AgZn2BO4 [I-42m] by MACE-MPA-0 (machine-learned potential) → lowest zone-center optical phonon frequency (negative if imaginary) 85.75 cm-1
triclinic LaCoN3 [P-1, no. 2], (100) surface plane, slab thickness = 16.2 Å by DFT (PBEsol) → surface energy σ 0.63 J/m2
TaNb5Mo6 [C2/m], Mn substituting for Nb (site 3 of 3), 1 in 10 by vdW-DF-C09 (remark: doubtful: it includes the strain energy of another functional's geometry) → substitutional energy 0.84 eV
tetragonal Zr4CoAg [P4/mmm, no. 123] by PET-OMat-S (machine-learned potential) (remark: without LO-TO splitting) → top zone-centre optical mode 200 cm-1
Nb3B2 [P4/mbm], Mn substituting for Nb (12-fold site), 4.17% Mn by DFT (PBEsol) → electronic DOS in a window of about ±0.4 eV centered on the Fermi energy 0.338 states/eV per atom
orthorhombic Ni5Al [Cmmm, no. 65], substitutional Zn impurity at the Al site, substituted fraction x = 1/6 by DFT (PBEsol) → substitutional energy 1.22 eV
orthorhombic Ca2LaCu4Si4 [Immm, no. 71], neutral Cu-site vacancy (3-fold site), supercell size: 33 atoms by hybrid DFT (HSE06) → electronic DOS in a window of about ±0.4 eV centered on the Fermi energy 0.353 states/eV per atom
trigonal PdPtGe [P31m, no. 157], neutral Pt-on-Ge antisite defect (next to 3 Pd and 6 Pt), 27-atom simulation cell, with respect to the elemental phases by MS0 (remark: doubtful: it includes the strain energy of another functional's geometry) → formation enthalpy 3.29 eV
L12 PtNi3 [Pm-3m], Ga substituting for Ni, 1 in 24 by DFT (r2SCAN) → electronic DOS in a window of about ±0.4 eV centered on the Fermi energy 1.094 states/eV per atom, DOS spin polarization near EF -70.68 %, largest local magnetic moment (spin contribution) 0.919 Bohr magnetons
BaAg2CuF8 [I-4], neutral Ag vacancy (4-fold site), 24-atom cell by DFT (PBEsol) → electronic DOS in a window of about ±0.4 eV centered on the Fermi energy 0.263 states/eV per atom, DOS spin polarization near EF -48.01 %, net spin magnetic moment per cell 1.001 Bohr magnetons, largest local magnetic moment (spin contribution) 0.353 Bohr magnetons
Sr4Zn [Pm-3m], neutral Zn vacancy, 35-atom cell by BEEF-vdW → electronic DOS in a window of about ±0.4 eV centered on the Fermi energy 1.366 states/eV per atom
tetragonal Pd15CuIn4 [P4/mmm, no. 123], neutral Pd-site vacancy (site 6 of 6), 40-atom simulation cell, with respect to the elemental phases by r2SCAN+D3(BJ)-ATM (remark: doubtful: it includes the strain energy of another functional's geometry) → formation enthalpy 1.20 eV